formula  case  method  remark  ⁶⁷Zn NMR quadrupolar coupling parameter C_Q [MHz]  EFG tensor asymmetry
InGaZnO4 in the amorphous state  Zn atom (bonded to 4 O; 3.24 Å from the defect) at an O vacancy holding two H (charge 0; as two H on metals; the missing O was bonded to 2 In, 1 Ga and 1 Zn; nearest metals Ga at 2.1 Å, In at 2.2 Å, Zn at 2.3 Å, In at 2.5 Å and Zn at 3.2 Å)  r2SCAN meta-GGA  such values missed their lab check; a learned potential made the glass; the sign means little, as η is near 1  -22.4  0.93